compound, symmetry, functional, result
Ga2PdLa2, "C2/m, No. 12", r2SCAN, average atomic basin volume of lanthanum from Bader analysis 23.7 Å³; average atomic basin volume of palladium from Bader analysis 25.0 Å³; average atomic basin volume of gallium from Bader analysis 22.7 Å³
C16H22STi, "P-1, No. 2", r²SCAN+rVV10, average atomic basin volume of titanium from Bader analysis 9.2 Å³; average atomic basin volume of carbon from Bader analysis 10.8 Å³; average atomic basin volume of hydrogen from Bader analysis 6.9 Å³; average atomic basin volume of sulfur from Bader analysis 28.5 Å³
Sn5In2Ba5, "C2/m, No. 12", r2SCAN, average atomic basin volume of barium from Bader analysis 30.7 Å³; average atomic basin volume of indium from Bader analysis 30.7 Å³; average atomic basin volume of tin from Bader analysis 44.8 Å³
AlHf6P2, "P-62m, No. 189", r2SCAN, average atomic basin volume of hafnium from Bader analysis 17.1 Å³; average atomic basin volume of aluminum from Bader analysis 18.9 Å³; average atomic basin volume of phosphorus from Bader analysis 23.1 Å³
CoMnGaSe4, P4122, r2SCAN, average atomic basin volume of cobalt from Bader analysis 10.7 Å³; average atomic basin volume of manganese from Bader analysis 11.6 Å³; average atomic basin volume of gallium from Bader analysis 15.7 Å³; average atomic basin volume of selenium from Bader analysis 26.5 Å³
Fr2SrF4, I4/mmm, r2SCAN, average atomic basin volume of francium from Bader analysis 41.4 Å³; average atomic basin volume of strontium from Bader analysis 16.2 Å³; average atomic basin volume of fluorine from Bader analysis 18.1 Å³
BaLa4S5, C2/m, r²SCAN+rVV10, average atomic basin volume of barium from Bader analysis 25.8 Å³; average atomic basin volume of lanthanum from Bader analysis 22.9 Å³; average atomic basin volume of sulfur from Bader analysis 29.2 Å³
MgCaBa4, "P4/mmm, No. 123", r2SCAN, average atomic basin volume of barium from Bader analysis 51.8 Å³; average atomic basin volume of calcium from Bader analysis 65.5 Å³; average atomic basin volume of magnesium from Bader analysis 55.1 Å³
MgMnPt6, P4/mmm, r2SCAN, average atomic basin volume of magnesium from Bader analysis 4.9 Å³; average atomic basin volume of manganese from Bader analysis 9.5 Å³; average atomic basin volume of platinum from Bader analysis 17.7 Å³
Ga2Se3, "P21/c, No. 14", r²SCAN+rVV10, average atomic basin volume of gallium from Bader analysis 14.3 Å³; average atomic basin volume of selenium from Bader analysis 34.0 Å³
ScY4La4, "I4/mmm, No. 139", r2SCAN, average atomic basin volume of lanthanum from Bader analysis 36.8 Å³; average atomic basin volume of yttrium from Bader analysis 32.8 Å³; average atomic basin volume of scandium from Bader analysis 31.8 Å³
Ga4BaO7, "C2/c, No. 15", r2SCAN, average atomic basin volume of barium from Bader analysis 25.4 Å³; average atomic basin volume of gallium from Bader analysis 9.0 Å³; average atomic basin volume of oxygen from Bader analysis 16.9 Å³
NbRu, Pmma, r2SCAN, average atomic basin volume of niobium from Bader analysis 13.2 Å³; average atomic basin volume of ruthenium from Bader analysis 18.4 Å³
Zn4PtPd15, "P4/mmm, No. 123", r2SCAN, average atomic basin volume of palladium from Bader analysis 15.4 Å³; average atomic basin volume of platinum from Bader analysis 16.9 Å³; average atomic basin volume of zinc from Bader analysis 11.1 Å³
VNiTlBr6, "C2, No. 5", r²SCAN+U+rVV10, average atomic basin volume of thallium from Bader analysis 32.6 Å³; average atomic basin volume of nickel from Bader analysis 11.2 Å³; average atomic basin volume of vanadium from Bader analysis 10.3 Å³; average atomic basin volume of bromine from Bader analysis 35.1 Å³
CuNi4Ta, "F-43m, No. 216", r2SCAN, average atomic basin volume of tantalum from Bader analysis 13.4 Å³; average atomic basin volume of nickel from Bader analysis 11.2 Å³; average atomic basin volume of copper from Bader analysis 12.0 Å³
Zn8Cu4Sr, "I4/mmm, No. 139", r2SCAN, average atomic basin volume of strontium from Bader analysis 17.1 Å³; average atomic basin volume of copper from Bader analysis 14.1 Å³; average atomic basin volume of zinc from Bader analysis 15.0 Å³
Au12Pd3Cr, "P4/mmm, No. 123", r2SCAN, average atomic basin volume of chromium from Bader analysis 11.3 Å³; average atomic basin volume of palladium from Bader analysis 15.4 Å³; average atomic basin volume of gold from Bader analysis 17.7 Å³
InCo2La6, "Immm, No. 71", r2SCAN, average atomic basin volume of lanthanum from Bader analysis 29.3 Å³; average atomic basin volume of cobalt from Bader analysis 23.5 Å³; average atomic basin volume of indium from Bader analysis 39.7 Å³
SnCa2O4, "Cmce, No. 64", r2SCAN, average atomic basin volume of calcium from Bader analysis 12.4 Å³; average atomic basin volume of tin from Bader analysis 9.5 Å³; average atomic basin volume of oxygen from Bader analysis 15.1 Å³
In2BaAs, "P4mm, No. 99", r²SCAN+rVV10, average atomic basin volume of barium from Bader analysis 28.6 Å³; average atomic basin volume of indium from Bader analysis 29.0 Å³; average atomic basin volume of arsenic from Bader analysis 33.7 Å³
ZnCuY, "C2/m, No. 12", r2SCAN, average atomic basin volume of yttrium from Bader analysis 16.2 Å³; average atomic basin volume of copper from Bader analysis 19.7 Å³; average atomic basin volume of zinc from Bader analysis 19.7 Å³
LaPb2SbO6, "R-3, No. 148", r2SCAN, average atomic basin volume of lead from Bader analysis 22.3 Å³; average atomic basin volume of lanthanum from Bader analysis 18.4 Å³; average atomic basin volume of antimony from Bader analysis 9.0 Å³; average atomic basin volume of oxygen from Bader analysis 14.1 Å³
Ca5Sn2, Cccm, r2SCAN, average atomic basin volume of calcium from Bader analysis 18.1 Å³; average atomic basin volume of tin from Bader analysis 61.7 Å³
Al3FeTi2, "P63/mmc, No. 194", r2SCAN, average atomic basin volume of titanium from Bader analysis 12.5 Å³; average atomic basin volume of iron from Bader analysis 24.7 Å³; average atomic basin volume of aluminum from Bader analysis 13.5 Å³
BiHSe2O6, "Cmc21, No. 36", r²SCAN+rVV10, average atomic basin volume of bismuth from Bader analysis 19.1 Å³; average atomic basin volume of hydrogen from Bader analysis 3.8 Å³; average atomic basin volume of selenium from Bader analysis 15.3 Å³; average atomic basin volume of oxygen from Bader analysis 15.7 Å³
Mg4Y3, "I4/mmm, No. 139", r2SCAN, average atomic basin volume of yttrium from Bader analysis 25.7 Å³; average atomic basin volume of magnesium from Bader analysis 27.5 Å³
Ga3Co2Zr, "Cmcm, No. 63", r2SCAN, average atomic basin volume of zirconium from Bader analysis 15.2 Å³; average atomic basin volume of cobalt from Bader analysis 13.6 Å³; average atomic basin volume of gallium from Bader analysis 15.1 Å³
BaAs2Te4, "Fdd2, No. 43", r²SCAN+rVV10, average atomic basin volume of barium from Bader analysis 28.6 Å³; average atomic basin volume of arsenic from Bader analysis 26.2 Å³; average atomic basin volume of tellurium from Bader analysis 37.9 Å³
AlCd2NaO4, "I-42m, No. 121", r2SCAN, average atomic basin volume of sodium from Bader analysis 8.8 Å³; average atomic basin volume of cadmium from Bader analysis 17.5 Å³; average atomic basin volume of aluminum from Bader analysis 3.6 Å³; average atomic basin volume of oxygen from Bader analysis 16.3 Å³
SnAuTlS3, "P21/m, No. 11", r²SCAN+rVV10, average atomic basin volume of thallium from Bader analysis 29.7 Å³; average atomic basin volume of gold from Bader analysis 23.5 Å³; average atomic basin volume of tin from Bader analysis 14.9 Å³; average atomic basin volume of sulfur from Bader analysis 26.9 Å³
Ga2U, "P6/mmm, No. 191", r2SCAN, average atomic basin volume of uranium from Bader analysis 23.7 Å³; average atomic basin volume of gallium from Bader analysis 20.1 Å³